DFT results

Task: estimate the DFT-PBEsol result for rhombohedral Ti2InN (space group No. 166).
Answer: Allen–Dynes logarithmic average frequency 24.8 meV, London magnetic penetration depth of the defect-free crystal 76 nm, coherence length ξ of the defect-free superconductor 66 nm, superconducting gap anisotropy on the Fermi surface 128 % and electron–phonon coupling constant times mean square phonon energy 613 meV²

Task: estimate the DFT (r2SCAN) result for hexagonal SrBi (space group No. 194) (partner: ZnO(10-10), face: (1 0 0)).
Answer: r²SCAN work of adhesion Wad with ZnO(10−10) 1.42 J m⁻², W_adh/(2γ_film) on ZnO(10−10) calculated with r²SCAN 1.41 and r2SCAN interfacial energy with ZnO(10−10) 0.20 J m⁻²

Q: What does DFT (r2SCAN) give for orthorhombic SrZn(CN2)2 (space group No. 63)?
A: The theoretical VBM–CBM gap is 3.45 eV.

Task: estimate the DFT (r2SCAN) result for Na9Li16Lu6Ir5 (space group P4mm) (remark: the magnetic order is undecided).
Answer: magnetic moment 0.01 μB/atom

Q: What does DFT (r2SCAN) give for tetragonal MoCrB2 (space group No. 119)?
A: The maximum local magnetic moment is 1.35 μB, the saturation magnetization is 0.00 T, the Fermi-level spin polarization magnitude is 0.0 % and the lowest energy among non-FM spin configurations, referenced to FM is -89 meV per magnetic atom.

Q: What does r2SCAN+rVV10 give for monoclinic Cd2Cl3 (space group No. 12)?
A: The cell volume per atom is 26.1 Å3/atom.

Task: estimate the r2SCAN+rVV10 result for Zn2GeSiAs4 (space group I-4).
Answer: calculated density 5.07 g cm⁻³, energy above the convex hull of competing phases 0 meV atom⁻¹ and cohesive energy (E_coh) 3.30 eV per atom

Task: estimate the DFT (r2SCAN) result for Zr2ZnGa5 (space group I4/mmm).
Answer: r2SCAN resistivity of a square wire of width 8 nm at room temperature 28.0 micro-ohm cm

Q: What does r2SCAN+rVV10 give for rhombohedral LiCoP2Se6 (space group No. 146)?
A: The magnetic moment is 0.00 μB/atom.

Task: estimate the DFT (r2SCAN) result for cubic Ca2PdAs (space group No. 225).
Answer: magnetic moment 0.00 μB/atom

Task: estimate the DFT (r2SCAN) result for Li2PtH (space group R-3m).
Answer: lowest principal value of ρe-ph at room temperature from the r2SCAN functional 4.85 micro-ohm cm, ρ_max/ρ_min over crystal directions in r2SCAN 12.24, r2SCAN electron-phonon resistivity at 77 K in the Ziman approximation 1.15 micro-ohm cm, temperature coefficient of the phonon-limited resistivity at room temperature in r2SCAN 0.371 % per K, electron transport lifetime τtr at room temperature (Drude model, r2SCAN) 22.8 fs and Drude plasma frequency calculated with r2SCAN 5.54 eV

Q: What does DFT (r2SCAN) give for cubic KAg6BiO8 (space group No. 200)?
A: The calculated density is 7.63 g cm⁻³, the energy above the convex hull of competing phases is 6 meV atom⁻¹, the cohesive energy (E_coh) is 3.19 eV per atom and the density of states at the Fermi level is 0.40 per eV per atom.